At the r2SCAN shifted to the HSE06 gap level, ordered K₀.₅Na₀.₅BH₄ [R3̄m, #166] shows a static refractive index n(0) of 1.55, an electronic dielectric constant of 2.39, a 589 nm refractive index of 1.56, a zero-frequency electronic birefringence Δn(0) of 0.009, a birefringence at 589 nm of 0.010 and an Abbe value of 49.